First-principles data

WC run on Mn2MoWPt2Ni2 [Fmmm, orthorhombic] (remark: doubtful: it includes the strain energy of another functional's geometry) finished: formation energy referenced to the Pmmm phases of MnMoPtNi and MnWPtNi = -0.339 meV atom⁻¹